Simulation summary

At the r2SCAN level, dilute-limit Sn incorporation in cubic niobium(II) oxide in Pm3̄m (remark: it replaces Nb) shows an E_sol at the solubility limit of 2.77 eV and a change in volume on solute incorporation of 6.6 Å³ per solute atom.
According to r2SCAN, the (001) face of monoclinic rubidium fluorosulfite in P2₁/m (terminated by 2 O over Rb, from the bulk band edges) has an electron affinity (EA) of 1.75 eV.
According to r2SCAN with HSE06 band edges, Mg on Cu's site in Cu2InGaO4 in P-3m1 has an E(1+/0) - E_VBM of 1.79 eV and an E_CBM - E(1+/0) of 0.08 eV.
According to r2SCAN with HSE06 band edges, hydrogen at an interstitial site in hexagonal calcium silver phosphide CaAgP in P6̄2m has an E(1+/0) - E_VBM of 0.15 eV and an E_CBM - E(1+/0) of 0.01 eV.
According to HSE06, the (111) surface of β-Ni2As2O7 in C2/m (ending in O over O and Ni, from the bulk band edges) has an electron affinity (EA) of 4.02 eV.
At the r2SCAN with HSE06 band edges level, substitutional niobium on the uranium site in double perovskite Sr₂MgUO₆ shows an unpaired-spin count for q = +1 of 0.00, an unpaired-spin count for q = 0 of 1 and an unpaired-spin count for q = -1 of 0.00.
According to r2SCAN+rVV10 with HSE06 band edges, substitutional nitrogen on the sulfur site in monoclinic ordered SrSe₀.₂₅S₀.₇₅ in C2/m (Wyckoff 4i, x = 0.25, y = 0, z = 0.75, growth conditions giving the defect its lowest formation energy) (remark: further charges may be stable) has a ΔHf (EF = E_VBM + Eg/2) of 1.41 eV.
At the r2SCAN+U level, the (110) surface of MgCr2O4 in Fd-3m (ending in half a plane of O over half a plane of Cr, half a plane of O and MgCrO2) shows a local magnetic moment of the topmost Cr atoms of 2.14 μB.
According to HSE06, the (010) face of orthorhombic YNbO₂(SeO₃)₂ in Cmce (terminated by half a layer of O over O, from the bulk band edges) has an electron affinity (EA) of 4.02 eV.
According to r2SCAN+U+rVV10, monoclinic manganese tin bromide MnSnBr₄ in C2/m has a V/N of 30.5 Å³/atom.
According to r2SCAN with HSE06 band edges, Cd on U's site in Na4CdU3N8 in R-3m (remark: further charges may be stable) has an unpaired-spin count for q = -3 of 1 and an unpaired-spin count for q = -4 of 0.00.
According to r2SCAN+rVV10, the (10-11) surface of CaIn2As2 in R-3m (ending in In over As) has a tensile surface stress τ averaged over in-plane directions of 1.2 N/m.
According to r2SCAN+rVV10, the (001) face of orthorhombic C₁₂H₁₂HoNaO₁₂ in C222₁ (terminated by O over O and O) has an outward relaxation of surface O atoms relative to the slab center of -0.39 angstrom.
According to r2SCAN with HSE06 band edges, a zinc-on-sulfur antisite defect in 15R-zinc monosulfide (3a site at (0, 0, 0.32)) (remark: further charges may be stable) has an E(1−/2−) - E_VBM of 3.22 eV and an E_CBM - E(1−/2−) of 0.20 eV.
At the HSE06 level, a nitrogen-on-oxygen antisite defect in hexagonal sodium hydrogen phosphoramidate in P6₃ shows an E(1+/0) - E_VBM of 1.48 eV, an E_CBM - E(1+/0) of 5.58 eV, an E(0/1−) - E_VBM of 2.19 eV and an E_CBM - E(0/1−) of 4.88 eV.
At the r2SCAN with HSE06 band edges level, Sn on In's site in hexagonal InGaO3 in P63/mmc shows an E(1+/0) - E_VBM of 3.25 eV and an E_CBM - E(1+/0) of 0.02 eV.